Computed values

Cs2SiS3 [C2/m], gap: HSE06, wavelength: 589, thickness: 500 by an independent-particle absorption spectrum (r²SCAN, shifted to HSE06's gap) → theoretical height of the onset of absorption above the band gap 0.37 eV, refractive index at 589 nm 1.93, birefringence at 589 nm 0.100